{"formula": "a free-standing (100) film of 6 cation layers cut from polar orthorhombic (Pca21) ZrO2", "case": "polar axis c, 1×2 cell, bare, doped with 1 Ba for Zr and 1 O vacancy per 51 Å² cell, dopants in the second cation layer", "xc": "one-shot HSE06 on r2SCAN+rVV10 orbitals and geometries", "remark": "the same calculation in r2SCAN+rVV10 missed its lab check; includes a lasting rearrangement of the host", "Ba segregation energy, middle-of-film reference, negative if energetically favored [eV per Ba]": -0.873}